DFT results

Si: the Si(001) surface with 1 B, 1 Cl and 2 Si added, structure 7a0290 by our DFT code (PBEsol) => energy relative to the starting structure -0.20 eV
Hf₂N₂S (Immm), (001) slab by r2SCAN+rVV10 (remark: may be polar) => specific surface energy 2.71 J/m²
Sc₄Ra₅O₁₁ (I4/mmm) by r2SCAN => formation energy -3.24 eV per atom
AlAgGeSe₄ (I4̄) by r2SCAN+rVV10 => formation energy -0.53 eV per atom
BAs (dopant: Be, doping density: 10^20.03/cm³, growth: 900 °C at anion share 0.5) by VASP (PBEsol) => log₁₀ of the free-hole density nh in cm⁻³ 20.03, acceptor binding energy 0.0454 eV, log10 of the solid solubility limit in atoms/cm³ 19.87, supersaturation in energy terms 0.0827 eV
ZnTe (dopant: As, doping density: 10^17.5/cm³, growth: 500 °C at anion share 0) by VASP (PBEsol with hybrid band edges) (remark: in holes, at the solubility limit) => base-10 logarithm of the doping limit per cm³ 18.05
BeScSi (I4₁md) by r2SCAN => formation energy -0.61 eV per atom
diamond (111) terminated with 2/3 F and 1/3 OH by our DFT code (LDA) => reaction energy for surface grafting 1.11 eV per site, ionization potential 6.83 eV, electron affinity χ 2.70 eV